Computed values

Cd2Zn2SSe3 (Amm2) by DFT (PBEsol) -> transverse speed of sound in a polycrystal 2.006 km/s, elastic Debye temperature 231.7 K
Zn2Ag2TeO6 (C2/m) by DFT (PBEsol) -> transverse speed of sound in a polycrystal 2.012 km/s, elastic Debye temperature 280.4 K
HgPb2ICl3 (Cm) by DFT (PBEsol) -> transverse speed of sound in a polycrystal 0.884 km/s, elastic Debye temperature 89.42 K
YAgSSe (P21) by DFT (PBEsol) -> transverse speed of sound in a polycrystal 2.304 km/s, elastic Debye temperature 272.4 K
TiSnO3 (P21/m) by rVV10 -> transverse speed of sound in a polycrystal 2.353 km/s, elastic Debye temperature 316.2 K
CuCoWTi (Pmmm) by HISS -> transverse speed of sound in a polycrystal 2.638 km/s, elastic Debye temperature 374.2 K
Sr2AgHg (Amm2) by DFT (PBEsol) -> transverse speed of sound in a polycrystal 1.367 km/s, elastic Debye temperature 144.9 K
PdTa3 (Cmmm) by DFT (r2SCAN) -> transverse speed of sound in a polycrystal 1.916 km/s, elastic Debye temperature 249.5 K
PbGe3 (C2/m) by DFT-LDA -> transverse speed of sound in a polycrystal 2.234 km/s, elastic Debye temperature 251.0 K
Pb6S2TeSe3 (Cm) by DFT (PBEsol) -> transverse speed of sound in a polycrystal 1.905 km/s, elastic Debye temperature 207.2 K
LaMn2Ge2N (Cmmm) by DFT (PBEsol) -> transverse speed of sound in a polycrystal 3.333 km/s, elastic Debye temperature 448.3 K
CsNa2H3 (Immm) by DFT-LDA -> transverse speed of sound in a polycrystal 2.134 km/s, elastic Debye temperature 268.9 K